Computed values

CoNiSi4 [P4/mmm, no. 123] by GFN1-xTB (tight binding) → volume 14.2 Å³/atom
C2Mo3N2Nb [Pm, no. 6] by r2SCAN → formation energy -0.43 eV/atom